Calculated properties

ordered In₀.₂₅Al₀.₇₅P₀.₅Sb₀.₅ (Cm, No. 8), (001) biaxial strain, ε = +2% | r2SCAN meta-GGA | strain energy Es 7.385 meV/atom | average of the two in-plane principal stresses (tension taken as positive) 2.246 GPa